DFT results

formula & space group & system & theory & remark & result \\
\hline
polar orthorhombic (Pca21) HfO2 with Gd on 6.25% of the cation sites and F on 3.12% of the anion sites & - & stress-free, one quasi-random Hf30Gd2O62F2 cell & r2SCAN+rVV10 & not checked against measurements & lattice parameter a 5.255 Å; b-axis lattice parameter 5.046 Å; c-axis lattice constant 5.075 Å \\
gaseous CI3 & - & name: triiodomethyl radical & B2GP-PLYP-D3(BJ)//ωB97X-D3(BJ) & - & adiabatic IP 7.35 eV \\
amorphous Si3N4 with 4.3 NH2 and 4.3 NH per nm² & - & reaction [C2H3O2]* + Mo(C6H6)2 → [C2H3O2]Mo(C6H6)* + C6H6 at a full inhibitor layer of acetic acid (bound by AcOH + NH2* → C2H3O2* + NH3; 4.3 per nm²), less one molecule per cell,, 1.16 nm² cell & rev-vdW-DF2//r2SCAN+rVV10 & not checked against measurements; from a constrained structure, not a true saddle; its edge-sharing tetrahedra may be unusually reactive; one patch of a glass that a learned potential made; the slab has a lower form; the true top may be higher & E$_{a}$ from the adsorbed state 0.71 eV \\
4-layer stack of H-MoTe2 in AbA BaB AcA CaC stacking & - & sites lettered from the bottom, anions in capitals & r2SCAN+rVV10 & not checked against measurements & per-interface interlayer cohesive energy 22.33 meV/Å^2; dipole potential step (upper vacuum relative to lower vacuum) -52.4 mV; out-of-plane dipole moment per unit area P_2D (positive upward) -0.464 pC/m \\
amorphous In-Ga-O with In:Ga = 3:1 & - & O atom (of a hydroxyl; neighbours In at 2.12 Å (which has 5 O), In at 2.28 Å (6 O), In at 2.30 Å (6 O); H at 0.987 Å; 0.99 Å from the defect) at interstitial H (charge +1; as a hydroxyl; nearest metals In at 2.4 Å, Ga at 2.7 Å, In at 2.7 Å, In at 2.8 Å and In at 2.9 Å), 1 eV broadening, energy scale calibrated to ZnO's measured peak & r2SCAN with half a core hole & such values missed their lab check; a learned potential made the glass & oxygen K-edge photoabsorption onset (defined by σ reaching 0.25 Mb) 533.29 eV; centre of gravity of the oxygen K-edge X-ray absorption spectrum over 528–548 eV 539.89 eV; O K-edge XANES peak energy (peak 1 of 3) 535.0 eV; photon energy of O K-edge absorption peak 2 of 3 538.9 eV; O K-edge absorption peak energy (3rd of 3 peaks) 540.4 eV \\
bare W(110) slab & - & reaction 2 SiC4H11O3* → SiC4H10O3* + C4H10 + SiH2O3* at a full inhibitor layer of butyltrihydroxysilane (bound by Si(nBu)(OH)3 → SiC4H11O3* + ½ H2; 5.4 per nm²), 1.48 nm² cell & transition-state theory on r2SCAN+rVV10 & this method missed its lab check on layers' densities and losses; other bonds change too & activation energy of the forward reaction from the local Arrhenius slope at 250 °C 2.24 eV; log₁₀(A$_{f}$/s⁻¹) at 250 °C 13.9; log10(k$_{f}$/s⁻¹) at 250 °C -7.6 \\
O-vacancy defect near the interface of an amorphous HfO$_{2}$ film on amorphous InGa$_{3}$Zn$_{2}$O$_{8}$ & - & 4.0 Å into the amorphous InGa3Zn2O8 from interface 2, at a site bonded to 1 Ga + 3 In & TASK & one site in one model; a metastable level in HSE06; the glass itself may hold the carrier; the defect moves or rebonds away from this site; includes a wider rearrangement of the stack; not converged with the cell's size; the same calculation in HSE06 missed its lab check & +1/0 trap level above the valence band edge of amorphous InGa$_{3}$Zn$_{2}$O$_{8}$ 1.94 eV \\
amorphous In-Ga-Zn-O (In:Ga:Zn = 4:2:3) & - & In atom (neighbours O at 2.05, 2.15, 2.15, 2.18 and 2.25 Å; nearest metal Zn at 3.00 Å; 5.08 Å from the defect) at an O vacancy (charge +1; the missing O was bonded to 1 In, 1 Ga and 2 Zn; nearest metals Ga at 1.9 Å, Zn at 2.2 Å, Zn at 2.2 Å, In at 2.9 Å and Ga at 3.2 Å) & r2SCAN meta-GGA & a learned potential made the glass; this form is never the stable one in HSE06 & spin-up minus spin-down s-electron count in the atomic PAW sphere 0.002 electrons; l = 1 projected spin population in the atom's PAW augmentation sphere 0.001 electrons; on-site d spin population (PAW sphere) 0.000 electrons \\
amorphous InGaZnO4 with 6.9 OH per nm² & - & F atom (bonded to In of the surface; F-surface In 2.15 Å) of reacted ClF3 (split into ClF2O (with O from the slab, on In) and F (on In)), coverage 0.86 per nm² & PBEsol ΔSCF on r2SCAN+rVV10 geometries & not checked against measurements; one small patch, and a learned potential made the glass; the surface is metastable, as it has a lower form; other products may be lower & chemical shift ΔE$_{b}$ of the F 1s photoelectron line against its mean position for the different Cl-bonded F atoms in ClF$_{3}$ vapour -4.90 eV \\
amorphous In-Ga-O with In:Ga = 1:1 & - & Ga atom (neighbours O at 1.82, 1.84, 1.86 and 1.89 Å; nearest metal Ga at 2.82 Å; 2.3 Å from the defect) at interstitial H (charge 0; as H on metal; nearest metals In at 1.9 Å, Ga at 2.3 Å, In at 2.5 Å, Ga at 2.9 Å and In at 3.1 Å) & r2SCAN meta-GGA & a learned potential made the glass; the structure isn't a minimum in HSE06; this method's Ga and In couplings were 30 to 70% too small in two measured radicals; the isotropic part lacks core polarization; this form is never the stable one in HSE06 & isotropic average Tr(A)/3 of the ⁶⁹Ga hyperfine tensor -57.6 MHz; principal value of A(⁶⁹Ga) with the smallest magnitude -56.0 MHz; principal value of A(⁶⁹Ga) with the second-largest magnitude -57.1 MHz; largest-magnitude principal value of the ⁶⁹Ga hyperfine tensor -59.7 MHz \\
cubic indium oxide & - & Au on the In site, S6-symmetric In site, charge +2 & r2SCAN meta-GGA & - & Au displacement from the ideal lattice site 0.00 Å \\
free-standing ($\bar{1}$11) slab of monoclinic (P21/c) Hf$_{0.5}$Zr$_{0.5}$O$_{2}$ with 6 cation layers & - & Hf and Zr in alternate planes, bare, doped with 1 Si for Hf per 44 Å² cell, dopants in the second cation layer & r2SCAN on r2SCAN+rVV10 geometries & not checked against measurements & solution energy with α-cristobalite consumed and monoclinic HfO$_{2}$ released 2.133 eV per Si; change in vacuum-level discontinuity on dopant incorporation (surface near the dopants minus remote surface) -0.40 eV \\
gas-phase dissociative electron attachment e⁻ + GeMe2(iPr) → GeMe(iPr)⁻ + CH3 & - & - & PBE0-D3(BJ)//ωB97X-D3(BJ) & not checked against measurements & thermochemical threshold at 0 K 1.45 eV \\
disilicon dinitride oxide (Si$_{2}$N$_{2}$O) & Cmc2$_{1}$, No. 36 & Cu on the Si site, in its lowest form at each charge & HSE06 hybrid DFT & the supercell may bias an open shell's anisotropy; not checked against measurements & gradient of formation energy against tensile biaxial strain, (001) plane, charge -1, p-type limit (E$_{F}$ at VBM) -137 meV/%; slope of defect formation energy vs. tensile strain, uniaxial stress along [100], charge -1, Fermi level at the valence band edge -91 meV/% \\
amorphous In-Ga-Zn-O (In:Ga:Zn = 5:1:6) & - & O atom (neighbours Zn at 1.88 Å (which has 4 O), In at 2.02 Å (5 O), In at 2.12 Å (6 O); 3.77 Å from the defect) at an O vacancy holding one H (charge +1; as H on metal; the missing O was bonded to 1 In, 1 Ga and 2 Zn; nearest metals Zn at 1.9 Å, In at 2.0 Å, Ga at 2.9 Å, Zn at 3.5 Å and Zn at 3.6 Å) & r2SCAN ΔSCF & not checked against measurements; a learned potential made the glass; includes a lasting rearrangement of the glass; without the cell's charged background, about 0.2 eV higher per unit of positive charge & oxygen 1s core-level binding energy minus its mean value in the film without defects -0.67 eV \\
amorphous In-Ga-Zn oxide (In:Ga:Zn = 1:3:2) & - & Zn atom (neighbours O at 1.94, 2.04 and 2.07 Å; H at 1.66 Å; nearest metal Ga at 2.83 Å; 1.66 Å from the defect) at an O vacancy holding one H (charge +1; as H on metal; the missing O was bonded to 1 In, 1 Ga and 1 Zn; nearest metals Zn at 1.8 Å, In at 2.2 Å, Ga at 2.7 Å, Zn at 3.3 Å and Zn at 3.7 Å) & HSE06 on r2SCAN geometries & such values missed their lab check; a learned potential made the glass & ⁶⁷Zn quadrupolar coupling constant C_Q 21.1 MHz; η$_{Q}$ 0.32 \\
the Ni vacancy on Si-terminated MnP-type NiSi(011) & - & ideal cut, lowest-energy termination & r2SCAN meta-GGA & this method missed its lab check on pure metals' adatoms; a lower path may exist & hopping barrier along [100] 1.28 eV; sum of formation and migration energies for diffusion along [100], stoichiometric composition at 300 °C 2.04 eV \\
H$_{3}$PO$_{4}$ + Ti(OH)$_{3}$(OTiF$_{3}$) → TiF$_{3}$(OP(O)(OH)$_{2}$) + Ti(OH)$_{4}$ in water & - & undissociated molecules at 1 mol/L in pure water, no explicit solvent & PBE0-D3(BJ)/SMD//B3LYP-D4 & checked against only a few measurements & G(products) − G(reactants) at 25 °C 24.8 kJ mol⁻¹ \\
gaseous Pt(CO)3(PF3) & - & - & PBE0-D3(BJ) & - & R(Pt-C), central atom-ligand 1.949 Å; R(Pt-P), central atom-ligand 2.232 Å; intrinsic atomic orbital charge on the central Pt 0.69 e; net Bader charge on the Pt center 0.13 e \\
gas-phase electron-impact dissociative ionization e + CH$_{2}$I$_{2}$ → CH$_{2}$I⁺ + I + 2e & - & - & PBE0-D3(BJ)//ωB97X-D3(BJ) & - & thermochemical threshold at 0 K 10.59 eV \\
gas-phase reaction InMe3 + NH3 → InMe2(NH2) + CH4 & - & - & transition-state theory on ωB97M-V//PBE0-D3(BJ) & not checked against measurements; the barrier from the reactants' complex may be much higher & log10 of the rate per molecule in s⁻¹ at a co-reactant partial pressure of 100 Pa and 200 °C -5.5; log10 of the rate per molecule in s⁻¹ at a co-reactant partial pressure of 100 Pa and 300 °C -4.1; log10 of the rate per molecule in s⁻¹ at a co-reactant partial pressure of 100 Pa and 400 °C -3.0 \\
the aqueous cleavage of the Si-Si bond of Si(SiH3)F2-SiH3 (a cluster model of silicon) by H2F3⁻ & - & 3 further explicit waters, etchant at 1 mol/L, associative path & ωB97M-V/SMD//B3LYP-D4 & this method missed its lab check; the change with temperature is unreliable; rough, as its top isn't a saddle & maximum Gibbs energy rise from the reactants or any minimum to a later transition state at 80 °C 70.4 kJ mol⁻¹; log₁₀(k$_{TST}$/s⁻¹) per bond (80 °C, [etchant] = 1 M) 2.5 \\
H at the asymmetric 60° grain boundary (-9 3 4)/(-5 -1 20) in C11b MoSi2 & - & lowest arrangement found, 3.32 solute atoms per nm² & LAK + Landauer transport & the same calculation in r2SCAN missed its lab check on pure metals' clean boundaries; the solute changed the boundary's structure; sensitive to the cell, as the crystal has few channels; may not be converged & solute-induced increase in specific grain boundary resistance 15.4 fΩ m²; resistance–area product (RA) 41.6 fΩ m²; mean probability of electron backscattering into the ($\bar{9}$ 3 4) grain for incidence from that grain 81.2 %; mean probability of electron backscattering into the ($\bar{5}$ $\bar{1}$ 20) grain for incidence from that grain 83.6 %; ballistic Landauer conductance per unit area 0.01981 ×10¹⁵ S/m² \\
amorphous SiO2 with 4.1 OH per nm², carrying the product of O-H* + RuCp2 → O-Ru(C5H5)* + CpH & - & H2 adsorbed, 1.45 nm² cell & rev-vdW-DF2//r2SCAN+rVV10 & not checked against measurements; one patch of a glass that a learned potential made; the precursor's own reaction is doubtful; the slab has a lower form & molecular E$_{ads}$, negative for exothermic adsorption -0.32 eV \\